Calculated properties

amorphous In-Ga-Zn-O (In:Ga:Zn = 3:1:2), Ga atom (bonded to 4 O; 3.38 Å from the defect) at an O vacancy with one H 2.8 Å away (charge -1; as H on metal; the missing O was bonded to 2 In, 1 Ga and 1 Zn; the metals nearest to the vacant site are In at 1.5 Å, In at 2.1 Å, Zn at 2.2 Å, Ga at 2.2 Å and Ga at 3.4 Å)
functional: r²SCAN
remark: not checked against measurements; a learned potential made the glass; metals trap two of the electrons, and in HSE06 such forms are almost never as stable as charge +1; without the cell's charged background, about 0.2 eV higher per unit of positive charge; with the core hole its sign may differ
initial-state Ga 1s binding-energy shift (relative to its element's mean in the defect-free film): 0.44 eV
initial-state Ga 1s binding-energy shift (relative to the same atom without the defect): 0.10 eV